Simulation summary

According to r2SCAN, Cu9SnRh2 (space group Immm) has a mean Rh–neighbor distance (12 nearest neighbors) of 2.599 Å.
According to r2SCAN, Nb3CuRh2 (space group C2/m) has a mean Rh–neighbor distance (12 nearest neighbors) of 2.788 Å and a mean Cu–neighbor distance (12 nearest neighbors) of 2.791 Å.
At the PBEsol level, Al2Co3RhNi2 (space group Fmmm) shows a mean Rh–neighbor distance (12 nearest neighbors) of 2.535 Å.